First-principles data

formula & symmetry & case & method & remark & surface energy σ [J/m^2] \\
\hline
SnCoRuMn & No. 216 & (110) facet, 8.6 Å thick film & GGA-PBEsol & - & 1.94 \\
ZnPt5Mn2 & No. 55 & (100) facet, 13.6 Å thick film & GGA-PBEsol & - & 2.37 \\
AgBO2 (silver metaborate) & No. 15 & (001) facet, 11.4 Å thick film & GGA-PBEsol & - & 0.70 \\
Al12Si & Im-3 & (001) surface, 7.6 Å film & HSE & doubtful: it includes the strain energy of another functional's geometry & 0.88 \\